Computed values

Crystal & Symmetry & Case & Theory & Result \\
\hline
Rb$_{2}$PtC$_{2}$ & P$\bar{3}$m1, trigonal & -1.5% biaxial strain in the (0001) plane & GGA-PBEsol & strain-induced change in total energy 2.265 meV atom⁻¹; average in-plane stress (σ$_{xx}$ + σ$_{yy}$)/2 (tensile > 0) -0.910 GPa \\
rutile RuO$_{2}$ & - & -0.5% uniaxial strain along [001] & SevenNet-l3i5 (machine-learned potential) & strain-induced change in total energy 0.193 meV atom⁻¹; σ (uniaxial, tension positive) -1.169 GPa \\
NiAs-type ScTe & P6$_{3}$/mmc, hexagonal & +2.4% uniaxial strain along [0001] & MACE-MPA-0 (machine-learned potential) & strain-induced change in total energy 1.678 meV atom⁻¹; σ (uniaxial, tension positive) 0.849 GPa \\
TiSi$_{2}$C$_{3}$ & P3m1, trigonal & -1.5% biaxial strain in the (0001) plane & GGA-PBEsol & strain-induced change in total energy 8.016 meV atom⁻¹; average in-plane stress (σ$_{xx}$ + σ$_{yy}$)/2 (tensile > 0) -7.393 GPa \\
CsAu & Pm$\bar{3}$m, cubic & -0.5% biaxial strain in the (001) plane & PET-OMat-S (machine-learned potential) & strain-induced change in total energy 0.140 meV atom⁻¹; average in-plane stress (σ$_{xx}$ + σ$_{yy}$)/2 (tensile > 0) -0.109 GPa \\
AlSb & - & -3% uniaxial strain along [110] & MACE-MPA-0 (machine-learned potential) & strain-induced change in total energy 5.935 meV atom⁻¹; σ (uniaxial, tension positive) -2.115 GPa \\
cubic CdF$_{2}$ & - & +0.8% biaxial strain in the (001) plane & DFT-LDA & strain-induced change in total energy 0.847 meV atom⁻¹; average in-plane stress (σ$_{xx}$ + σ$_{yy}$)/2 (tensile > 0) 1.696 GPa \\
ZnSe & - & +1% biaxial strain in the (111) plane & GGA-PBEsol & strain-induced change in total energy 1.502 meV atom⁻¹; average in-plane stress (σ$_{xx}$ + σ$_{yy}$)/2 (tensile > 0) 1.284 GPa \\
Al$_{2}$PAs & P3m1, trigonal & +2.4% biaxial strain in the (11-20) plane & GFN1-xTB (tight binding) & strain-induced change in total energy 9.990 meV atom⁻¹; average in-plane stress (σ$_{xx}$ + σ$_{yy}$)/2 (tensile > 0) 3.044 GPa \\
D022 TiAl$_{3}$ & - & +1.5% biaxial strain in the (001) plane & SevenNet-l3i5 (machine-learned potential) & strain-induced change in total energy 4.450 meV atom⁻¹; average in-plane stress (σ$_{xx}$ + σ$_{yy}$)/2 (tensile > 0) 2.937 GPa \\
SiGe & P$\bar{6}$m2, hexagonal & -2.4% biaxial strain in the (10-10) plane & r²SCAN & strain-induced change in total energy 16.88 meV atom⁻¹; average in-plane stress (σ$_{xx}$ + σ$_{yy}$)/2 (tensile > 0) -5.340 GPa \\
Al & - & +0.5% biaxial strain in the (110) plane & PET-OMAD-S (machine-learned potential) & strain-induced change in total energy 0.365 meV atom⁻¹; average in-plane stress (σ$_{xx}$ + σ$_{yy}$)/2 (tensile > 0) 0.717 GPa \\
Bi$_{2}$O$_{2}$Se & I4/mmm, tetragonal & +2.25% biaxial strain in the (001) plane & GGA-PBEsol & strain-induced change in total energy 10.77 meV atom⁻¹; average in-plane stress (σ$_{xx}$ + σ$_{yy}$)/2 (tensile > 0) 4.221 GPa \\
LiF & Fm-3m & +1% biaxial strain in the (111) plane & PBEsol+D3(BJ) & strain-induced change in total energy 0.413 meV atom⁻¹; average in-plane stress (σ$_{xx}$ + σ$_{yy}$)/2 (tensile > 0) 1.749 GPa \\
cubic SrCl$_{2}$ & - & +2% biaxial strain in the (001) plane & PET-OMat-S (machine-learned potential) & strain-induced change in total energy 5.284 meV atom⁻¹; average in-plane stress (σ$_{xx}$ + σ$_{yy}$)/2 (tensile > 0) 1.418 GPa \\
cuprite (Cu$_{2}$O) & - & +1% biaxial strain in the (001) plane, other dimensions held & PET-OMAD-S (machine-learned potential) & strain-induced change in total energy 1.897 meV atom⁻¹; average in-plane stress (σ$_{xx}$ + σ$_{yy}$)/2 (tensile > 0) 2.364 GPa \\
fcc La & - & +1% biaxial strain in the (001) plane & CHGNet 0.3.0 (machine-learned potential) & strain-induced change in total energy -0.339 meV atom⁻¹; average in-plane stress (σ$_{xx}$ + σ$_{yy}$)/2 (tensile > 0) -0.159 GPa \\
hexagonal ZnS & - & -2% biaxial strain in the (0001) plane & CHGNet 0.3.0 (machine-learned potential) & strain-induced change in total energy 5.856 meV atom⁻¹; average in-plane stress (σ$_{xx}$ + σ$_{yy}$)/2 (tensile > 0) -2.412 GPa \\
rhombohedral Sb & - & +2% biaxial strain in the (0001) plane, other dimensions held & SevenNet-0 (machine-learned potential) & strain-induced change in total energy 6.392 meV atom⁻¹; average in-plane stress (σ$_{xx}$ + σ$_{yy}$)/2 (tensile > 0) 1.491 GPa \\
fcc Ca & Fm$\bar{3}$m, cubic & -3% biaxial strain in the (001) plane & PET-OMAD-S (machine-learned potential) & strain-induced change in total energy 4.628 meV atom⁻¹; average in-plane stress (σ$_{xx}$ + σ$_{yy}$)/2 (tensile > 0) -0.661 GPa \\
rutile GeO$_{2}$ & P4$_{2}$/mnm, tetragonal & +4.5% biaxial strain in the (100) plane, other dimensions held & DFT-LDA & strain-induced change in total energy 60.68 meV atom⁻¹; average in-plane stress (σ$_{xx}$ + σ$_{yy}$)/2 (tensile > 0) 20.73 GPa \\
RbYS$_{2}$ & R$\bar{3}$m, rhombohedral & -1% biaxial strain in the (0001) plane & PET-OMat-S (machine-learned potential) & strain-induced change in total energy 1.630 meV atom⁻¹; average in-plane stress (σ$_{xx}$ + σ$_{yy}$)/2 (tensile > 0) -0.956 GPa \\
GaBAs2 & R3m & +0.8% biaxial strain in the (0001) plane & r²SCAN & strain-induced change in total energy 1.488 meV atom⁻¹; average in-plane stress (σ$_{xx}$ + σ$_{yy}$)/2 (tensile > 0) 1.619 GPa \\
rutile SnO$_{2}$ & - & +1% uniaxial strain along [001], other dimensions held & rigid-ion Morse (force field) & strain-induced change in total energy 1.548 meV atom⁻¹; σ (uniaxial, tension positive) 4.103 GPa \\